First-principles data

We ran PBEsol+DMFT on the (110) facet of CoGaRuV (F-43m) (t<sub>film</sub> = 6.2 Å) and found that its largest screened d-shell local moment in the paramagnetic phase is 0.374 Bohr magnetons, its largest instantaneous d-shell magnetic moment is 1.931 Bohr magnetons and its quasiparticle mass enhancement is 1.457.

When Re incorporated on the Mn sublattice in H<sub>6</sub>K<sub>2</sub>Mn (Fm-3m) (1 out of 4) is calculated with PBEsol+DMFT, the largest screened d-shell local moment in the paramagnetic phase is 3.281 Bohr magnetons and the largest instantaneous d-shell magnetic moment is 3.446 Bohr magnetons.

We ran PBEsol+DMFT on Pd incorporated on the Ni sublattice (site 2 of 2) in AsMgNi<sub>2</sub>O<sub>6</sub> (R3) (1 out of 8) and found that its largest screened d-shell local moment in the paramagnetic phase is 1.787 Bohr magnetons and its largest instantaneous d-shell magnetic moment is 1.866 Bohr magnetons.

We ran PBEsol+DMFT on vanadium incorporated on the Si sublattice (site 5 of 5) in triclinic CaO<sub>5</sub>Si<sub>2</sub> (1 out of 8) and found that its largest screened d-shell local moment in the paramagnetic phase is 1.050 Bohr magnetons and its largest instantaneous d-shell magnetic moment is 1.601 Bohr magnetons.

When the (110) facet of FeGaMnMo (F-43m) (t<sub>film</sub> = 6.1 Å) is calculated with PBEsol+DMFT, the largest screened d-shell local moment in the paramagnetic phase is 2.887 Bohr magnetons and the largest instantaneous d-shell magnetic moment is 3.223 Bohr magnetons.

When the (001) facet of CrSbSe (P2<sub>1</sub>3) (t<sub>film</sub> = 9.4 Å) is calculated with PBEsol+DMFT, the largest screened d-shell local moment in the paramagnetic phase is 3.910 Bohr magnetons and the largest instantaneous d-shell magnetic moment is 4.053 Bohr magnetons.

We ran PBEsol+DMFT on Hf substituting for Ti (site 1 of 2) in Ti3V2CrC6 (C2/m) (1 in 6) and found that its largest screened d-shell local moment in the paramagnetic phase is 0.551 Bohr magnetons and its largest instantaneous d-shell magnetic moment is 1.969 Bohr magnetons.

We ran PBEsol+DMFT on CGe<sub>2</sub>Mn<sub>2</sub>Zr<sub>2</sub> (I4/mmm) and found that its largest screened d-shell local moment in the paramagnetic phase is 2.114 Bohr magnetons and its largest instantaneous d-shell magnetic moment is 2.737 Bohr magnetons.

We ran PBEsol+DMFT on a neutral Ni vacancy defect in FeNiO<sub>6</sub>Sr<sub>2</sub> (Fm-3m) (40-atom simulation cell) and found that its largest screened d-shell local moment in the paramagnetic phase is 3.073 Bohr magnetons and its largest instantaneous d-shell magnetic moment is 3.311 Bohr magnetons.

We ran PBEsol+DMFT on Mn substituting for Cd in chalcopyrite CdSnP2 (I-42d) (1 in 8) and found that its largest screened d-shell local moment in the paramagnetic phase is 4.669 Bohr magnetons and its largest instantaneous d-shell magnetic moment is 4.707 Bohr magnetons.

We ran PBEsol+DMFT on NiO<sub>2</sub> (R-3m) and found that its largest screened d-shell local moment in the paramagnetic phase is 0.000 Bohr magnetons and its largest instantaneous d-shell magnetic moment is 1.191 Bohr magnetons.

When AsCoHfZr (P2<sub>1</sub>/m) is calculated with PBEsol+DMFT, the largest screened d-shell local moment in the paramagnetic phase is 0.112 Bohr magnetons, the largest instantaneous d-shell magnetic moment is 1.444 Bohr magnetons and the quasiparticle mass enhancement is 1.121.